C3≡Si• dangling bond near the SiO2/4H-SiC polar-face interfaces, model 3, 0.6 Å into the 4H-SiC from interface 1, the Si face, (0001), of 4H-SiC against SiO2, total charge 0, reaction: Si• + HF → Si-F + H | r2SCAN (remark: one path at one site in one model; the released atom ends up bonded, not free; only H's modes are counted, with one too many at the saddle; not checked against measurements) | zero-point correction to the forward barrier (with hydrogen): -0.177 eV | zero-point correction to the forward barrier (with deuterium): -0.125 eV | zero-point correction to the reverse barrier (with hydrogen): -0.118 eV | zero-point correction to the reverse barrier (with deuterium): -0.084 eV | zero-point correction to the reaction energy (with hydrogen): -0.059 eV | zero-point correction to the reaction energy (with deuterium): -0.042 eV
a Si dangling bond (backed by three O) near the interface of SiO2 on Si0.5Ge0.5(001) strained to Si, 3.6 Å into the amorphous SiO2 from interface 2, total charge 0, reaction: Si-H + HF → Si-F + H2 | r2SCAN (remark: one path at one site in one model; the reactants have a lower arrangement; only H's modes are counted; not checked against measurements) | zero-point correction to the forward barrier (with hydrogen): -0.141 eV | zero-point correction to the forward barrier (with deuterium): -0.099 eV | zero-point correction to the reverse barrier (with hydrogen): 0.081 eV | zero-point correction to the reverse barrier (with deuterium): 0.058 eV | zero-point correction to the reaction energy (with hydrogen): -0.222 eV | zero-point correction to the reaction energy (with deuterium): -0.157 eV
Si₂Ge-back-bonded Ge dangling bond near the interface of SiO2 with strain-free Si0.75Ge0.25(001), 0.9 Å into the Si0.75Ge0.25 from interface 1, total charge 0, reaction: Ge• + H2O → Ge-OH + H | r2SCAN (remark: one path at one site in one model; the released atom ends up bonded, not free; only H's modes are counted; not checked against measurements) | zero-point correction to the forward barrier (with hydrogen): -0.222 eV | zero-point correction to the forward barrier (with deuterium): -0.157 eV | zero-point correction to the reverse barrier (with hydrogen): -0.082 eV | zero-point correction to the reverse barrier (with deuterium): -0.058 eV | zero-point correction to the reaction energy (with hydrogen): -0.140 eV | zero-point correction to the reaction energy (with deuterium): -0.099 eV
silicon dangling bond back-bonded to three oxygen atoms near the interface of SiO2 with Si(001), 3.1 Å into the amorphous SiO2 from interface 1, total charge 0, reaction: Si-Cl + H2O → Si-OH + HCl | r2SCAN (remark: one path at one site in one model; the top is that of the reactants' approach, before the bond breaks; the reactants have a lower arrangement; the products have a lower arrangement; only H's modes are counted, with one too many at the saddle; not checked against measurements) | zero-point correction to the forward barrier (with hydrogen): 0.006 eV | zero-point correction to the forward barrier (with deuterium): 0.004 eV | zero-point correction to the reverse barrier (with hydrogen): 0.115 eV | zero-point correction to the reverse barrier (with deuterium): 0.081 eV | zero-point correction to the reaction energy (with hydrogen): -0.109 eV | zero-point correction to the reaction energy (with deuterium): -0.077 eV